Calculated properties

| Crystal | Space group | Theory | Remark | Result | experiment |
|---|---|---|---|---|---|
| monoclinic Ta2O5 (100)/rhombohedral Ba3V2O8 (0001) interface | - | r2SCAN+rVV10 | - | W_sep 0.734 J/m^2; minimum atom–atom distance between film and substrate 2.01 angstrom; dipole-induced potential shift at the interface 2.51 eV | - |
| Cd (0001) on top of NaCl (001) (rock salt type) | - | r2SCAN+rVV10 | this method failed a lab check: a work of adhesion's change between two substrates | W_sep 0.270 J/m^2; min(W_sep, 2γ_metal) 0.267 J/m^2; Young contact angle θY 115 deg | - |
| Ca3V/a-Al2O3 interface | - | r2SCAN with HSE06 band edges | a learned potential made the glass; doubtful | ΦBp 5.02 eV | - |
| NbC/SiGe (001) Schottky contact | - | r2SCAN with HSE06 band edges | this method failed a lab check: a barrier's change between two nitrides or other such compounds on Si or Ge | ΦBn 0.632 eV; ΦBp 0.402 eV | - |
| bilayer MoCu2Se4 | - | r2SCAN+rVV10 | - | layer-breathing force constant per unit area (Kz) 56.4 GPa/nm; shear-mode force constant per unit area 22.9 GPa/nm; z_min(upper-layer nuclei) − z_max(lower-layer nuclei) 2.57 angstrom | - |
| I4/mmm Ba2SnO4(001) on I4/mmm Ca4P2O(001) | - | r2SCAN+rVV10 | - | W_sep 0.671 J/m^2; minimum atom–atom distance between film and substrate 2.39 angstrom; dipole-induced potential shift at the interface -1.98 eV | - |
| tetragonal Pb2ZrTiO6 (110) [perovskite (100)]/orthorhombic Sb2Se3 (100) interface | - | r2SCAN+rVV10 | - | W_sep 0.394 J/m^2; minimum atom–atom distance between film and substrate 2.80 angstrom; dipole-induced potential shift at the interface 0.304 eV | - |
| orthorhombic BaCu2Se2 (001)/rhombohedral RbErO2 (10-14) stack | - | r2SCAN+rVV10 with HSE06 band edges | 4f levels left out | valence band discontinuity ΔEv (positive if higher in BaCu2Se2) 1.96 eV; conduction band discontinuity ΔEc (positive if higher in BaCu2Se2) -1.44 eV | - |
| Al2Au2Nd | P4/nmm, no. 129 | r2SCAN | - | volume per atom 20 A^3/atom | - |
| cubic Na (111)/rhombohedral PdCoO2 (0001) interface, lattice match 4 | - | r2SCAN+rVV10 | - | W_sep 3.71 J/m^2; minimum atom–atom distance between film and substrate 2.13 angstrom; ΔΦ (Na relative to PdCoO2) -5.24 eV | - |
| InSe (0001) (P63/mmc)/cubic Rb2PtCl6 (111) stack | - | r2SCAN+rVV10 with HSE06 band edges | - | valence band discontinuity ΔEv (positive if higher in InSe) 1.91 eV; conduction band discontinuity ΔEc (positive if higher in InSe) 0.0122 eV | - |
| tetragonal FePt (101)/trigonal CaMg2Bi2 (0001) interface | - | r2SCAN+rVV10 | - | minimum atom–atom distance between film and substrate 2.60 angstrom; dipole-induced potential shift at the interface 1.72 eV | - |
| cubic MgO (100)/tetragonal CaO2 (001) stack | - | r2SCAN+rVV10 with HSE06 band edges | - | valence band discontinuity ΔEv (positive if higher in MgO) 0.0812 eV; conduction band discontinuity ΔEc (positive if higher in MgO) 1.66 eV | - |
| Fm-3m Au(111) on Pnma GeS(001), fit 4 | - | r2SCAN+rVV10 | this method failed a lab check: work of separation | W_sep 0.741 J/m^2 | - |
| InAs/Zn0.5Cd0.5S0.1875Se0.375Te0.4375, (110) orientation, at the in-plane lattice constant of InAs | - | HSE06 with spin–orbit coupling | this method failed a lab check: barrier for electrons | conduction band discontinuity ΔEc (positive if higher in Zn0.5Cd0.5S0.1875Se0.375Te0.4375) 0.585 eV | - |
| P41212 Ti5Si4(001) on Pnnm RuSb2(101) | - | r2SCAN+rVV10 with HSE06 band edges | this method failed a lab check: a barrier's change between two metals on one substrate | ΦBn 0.520 eV; ΦBp 0.00123 eV | - |
| tetragonal V5Si3 (101)/tetragonal Zr2Ni (110) interface | - | r2SCAN+rVV10 | - | W_sep 4.44 J/m^2; minimum atom–atom distance between film and substrate 2.61 angstrom; ΔΦ (V5Si3 relative to Zr2Ni) 0.842 eV | - |
| cubic ScS (100)/cubic NiSi2 (110) interface | - | r2SCAN+rVV10 | - | W_sep 1.63 J/m^2; minimum atom–atom distance between film and substrate 2.75 angstrom; ΔΦ (ScS relative to NiSi2) -1.93 eV | - |
| cubic TiN (100)/cubic CaF2 (110) interface | - | r2SCAN+rVV10 | - | minimum atom–atom distance between film and substrate 2.12 angstrom; dipole-induced potential shift at the interface 1.36 eV | - |
| orthorhombic CaNb2O6 (100)/hexagonal MoSe2 (0001) interface | - | r2SCAN+rVV10 | - | W_sep 0.342 J/m^2; minimum atom–atom distance between film and substrate 3.06 angstrom; dipole-induced potential shift at the interface -0.907 eV | - |
| rock-salt tantalum monocarbide | - | r2SCAN | - | ΔEf -0.7 eV per atom | formation enthalpy = -144.8 kJ/mol, or -0.7504 eV/atom (rock-salt, 298 K) |
| HfN6Sc5 | C2/m, no. 12 | r2SCAN | - | bulk elastic modulus 225 GPa | - |
| tetragonal MoO2 (101)/rhombohedral Sr3V2O8 (0001) interface | - | r2SCAN+rVV10 | - | minimum atom–atom distance between film and substrate 2.07 angstrom; dipole-induced potential shift at the interface 3.05 eV | - |
| Fe5CoGa2 | R3m | r2SCAN | - | epitaxial strain on GaAs(111) (best simple symmetry-preserving lattice match) 1.4 % | - |